First-principles data

Formula & Space group & System & Theory & Remark & Result \\
\hline
bare W(110) & - & reaction SiH3(NiPr2) → SiH2(NiPr2)* + H* (SiH3(NiPr2) = (diisopropylamino)silane), 1.13 nm² cell, gas at 10 Pa & transition-state theory on optB88-vdW//r²SCAN+rVV10 & r2SCAN+rVV10 missed its lab check on sticking probabilities; an upper limit; no saddle was found & log10 of the reaction probability per collision (250 °C) 0.0 \\
isolated neutral Mn–Sn atom pair & - & lowest electronic state found, unrestricted calculation & scalar-relativistic r²SCAN & - & expectation value of S² (0.7 Å apart) 0.77; expectation value of S² (0.8 Å apart) 0.88; expectation value of S² (0.9 Å apart) 1.30; expectation value of S² (1 Å apart) 8.76; expectation value of S² (1.1 Å apart) 1.99; expectation value of S² (1.2 Å apart) 3.91 \\
beta-SiC & - & carbon–silicon divacancy, 3C polytype, charge -1, spin 1/2, about Cs symmetry, nucleus: Si with 4 C at 1.83 to 1.91 Å, 1.83 Å from the atom with the most spin, mean of 2 alike & r²SCAN on HSE06 geometries & - & net spin on the atom (in its Voronoi cell) 0.007 electrons \\
non-crystalline In–Ga–Zn oxide with [In]:[Ga]:[Zn] = 1:3:2 & - & O atom (bonded to 2 Ga and 1 Zn; 3.35 Å from the defect) at an O vacancy (charge +2; the missing O was bonded to 1 Ga and 2 Zn; nearest metals Zn at 2.4 Å, Zn at 2.6 Å, Ga at 2.8 Å, Ga at 3.4 Å and Ga at 3.4 Å) & r²SCAN & not checked against measurements; a learned potential made the glass; without the cell's charged background, about 0.2 eV higher per unit of positive charge; with the core hole its sign may differ & initial-state O 1s binding-energy shift (relative to its element's mean in the defect-free film) 0.32 eV; initial-state O 1s binding-energy shift (relative to the same atom without the defect) -0.10 eV \\
rutile TiO$_{2}$ with 1 Pb_Ti and 2 H_i per 8-f.u. cell & - & minimum-energy configuration among those examined, no residual stress, sp. gr. Cm & GGA-PBEsol & not checked against measurements & lowest zone-center optical phonon (26-atom cell, no LO-TO splitting) 50 cm-1; highest zone-center optical phonon (26-atom cell, no LO-TO splitting) 3486 cm-1 \\
intermediate in the aqueous cleavage of the Si-N bond of Si(OH)3-NHSi(CH3)3 (a cluster model of SiCN) by acid hydrolysis with H3O⁺ & - & 3 further explicit waters, etchant at 1 mol/L, associative path; at this point: adduct & ωB97M-V/SMD//B3LYP-D4 & - & Si-N Wiberg bond order (bond to the leaving group) 0.48; intrinsic atomic orbital charge on the central Si 1.86 e; intrinsic atomic orbital charge on the leaving N -0.92 e \\
aqueous conversion of [CaF(OH)(H2O)6] (distorted square antiprismatic, singlet) to [CaF(OH)(H2O)5] (capped trigonal prismatic, singlet) & - & reaction balanced with liquid water & ωB97M-V/SMD//B3LYP-D4 with no outer waters & not checked against measurements & standard Gibbs energy change at 25 °C -9.1 kJ/mol \\
a-SiOCN (11 at.% H, Si$_{40}$O$_{40}$N$_{18}$C$_{10}$H$_{14}$ supercell) & - & reaction Si-C + H2 → Si-H + H-C of one molecule with one Si-C bond, at one 1.99 Å bond picked for a low transition state, with the attacked Si bonded to 2 O, 1 N and 1 C, and the leaving C to 4 Si at angles of 101°, 109° and 119° to the bond, in the product & r²SCAN+rVV10 & the glass is a bond-switching model & distance from the attacked Si to the leaving C 3.25 Å; distance from the attacked Si to the molecule's attacking H 1.46 Å; distance from the molecule's attacking H to the transferred H 1.60 Å; distance from the leaving C to the transferred H 1.09 Å \\
polar orthorhombic (Pca21) ZrO2 with Sc on 6.25% of the cation sites and compensating vacancies on 1.56% of the O sites & - & (001) film at +3% biaxial strain, one quasi-random Zr30Sc2O63 cell, uniform polarization reversal with oxygen crossing the cation planes, through Pbcm & r²SCAN+rVV10 & - & mean travel of the anions relative to the cations 0.774 Å; effective charge of an anion over its travel -2.09 e \\
atomic phosphorus (one atom) on a freestanding monolayer h-BN nanosheet with a single B-site vacancy & - & - & rev-vdW-DF2 on r²SCAN+rVV10 geometries & r2SCAN+rVV10 missed the one such barrier measured; only between two bound sites, not for getting free; leaving the opening costs more; partly strain, at r2SCAN+rVV10's lattice constant & barrier to pass through the sheet from where it lands 4.29 eV \\
ZrO$_{2}$:Ba (Pca2₁, 3.12% cation-site substitution, 1.56% of O sites vacant for charge balance) & - & (111)-oriented film, ε = +1% (biaxial), one Zr$_{31}$BaO$_{63}$ special quasirandom structure, monodomain, x1 along the long cell axis, x3 along P referenced to fluorite & r²SCAN & not checked against measurements & piezoelectric constant e33 -1.37 C/m²; piezoelectric constant e31 -2.29 C/m²; piezoelectric constant e32 -2.08 C/m²; piezoelectric constant e15 -0.42 C/m²; piezoelectric constant e24 0.61 C/m² \\
monoclinic InGaZnO$_{4}$ (indium gallium zinc oxide) & P2/m, no. 10 & missing oxygen atom, Ga and Zn ordered in rows, charge +2, on the O site with 1 Ga at 1.94 Å and 3 In at 2.21 to 2.23 Å, atom: O with 2 Ga at 1.89 to 1.90 Å and 2 Zn at 2.06 Å, 4.1 Å from the defect & r²SCAN ΔSCF & such values missed their lab check & core-level O 1s binding-energy shift (relative to the same site in the perfect crystal) 1.50 eV; core-level O 1s binding-energy shift (relative to the mean over O's sites in the perfect crystal) 1.58 eV; initial-state part of the O 1s shift (relative to the same site in the perfect crystal) 1.47 eV; final-state (screening) part of the O 1s shift (relative to the same site in the perfect crystal) 0.03 eV \\
wz-AlN with Sc on 50% of all cation sites, added plane by plane to adjacent (0001) layers & - & Al$_{24}$Sc$_{24}$N$_{48}$ cell at its equilibrium lattice parameters & r²SCAN+rVV10 & - & lattice constant a 3.301 Å; lattice constant c 5.206 Å \\
the gas-phase ligand exchange Ir(EtCp)(cod) + Al(CH3)3 → Ir(CH3)(cod) + Al(EtCp)(CH3)2 & - & cod: 1,5-cyclooctadiene & PW6B95-D3(BJ)//ωB97X-D3(BJ) & not checked against measurements & transition-state enthalpy at 298 K (relative to the separated reactants, singlet path, step 1 of 2) 88.1 kJ/mol \\
MoH2(cyclo[C(CH2CH2)CHCHCHCH])(EtCp) adsorbed on Mo(110) & - & - & RPBE//rev-vdW-DF2 & the same calculation in rev-vdW-DF2 missed its lab check & formation energy (against Mo(s), CH4(g) and H2(g)) 14.39 eV \\
AlN(10$\bar{1}$0) from a bare start, with 4.3 N per nm² substituted, each by 3 F & - & cell area 0.93 nm² & r²SCAN+rVV10 & a rebuilt layer, which a real surface needn't reach & mean Bader charge before the modification (lifted surface Al bonded to 3 F of the added atoms) 2.43 e; mean Bader charge after the modification (lifted surface Al bonded to 3 F of the added atoms) 2.59 e; mean length of the intact back bonds to N before the modification (lifted surface Al bonded to 3 F of the added atoms) 1.760 Å; mean length of the intact back bonds to N after the modification (lifted surface Al bonded to 3 F of the added atoms) 1.809 Å \\